r2SCAN predicts that C6Mo3NbTa2 in P-3m1, No. 164 has a volume of 10.8 Å³/atom. HSE06 predicts that ZrPtCoZn in I-4m2 has a magnetic moment of 0.25 μB/atom. HSE06 predicts that As2CaCr2 in P-3m1, No. 164 (remark: not the ground state) has an elastic constant C13 of 36.61 GPa, an elastic constant C33 of 97.24 GPa, an elastic constant C44 of 38.50 GPa, a largest spin moment on one atom of 3.830 μB, a Poisson's ratio (Hill average) of 0.276 and a longitudinal speed of sound in a polycrystal of 4.863 km/s. TM gives AgPdZr in P4/nmm, No. 129 a formation energy of -0.35 eV/atom.